HSE06 run on In3Na2TiO6 (space group C2/m) finished: ΔHf = -1.44 eV atom⁻¹
PBEsol run on Au4Zn4Ge (space group I4/mmm) finished: computed electronic band gap = 0.00 eV
vdW-DF3-opt1 run on Ta3Ag2 (space group I4/mmm), on the lattice of Ta3Cu2 finished: D(E) averaged from about 0.2 eV below to about 0.2 eV above EF = 0.538 states/eV per atom
PET-MAD-S 1.6 (machine-learned potential) run on V6C3N (space group R3) finished: cell volume per atom = 10.0 Å³/atom
r2SCAN+D3(BJ) run on V2Pt2S6TeSe (space group P1), spins alternating (001) planes finished: magnetic moment = 0.00 μB per atom
PBEsol run on LaZrNbO6 (space group P-31c) (remark: doubtful) finished: CBM effective mass = 2.51 mₑ
PET-MAD-S 1.6 (machine-learned potential) run on Ge2SnTe4 (space group C2/m) finished: bulk modulus = 31 GPa
PBEsol run on tellurium dioxide (space group Fdd2) finished: CBM effective mass = 1.05 mₑ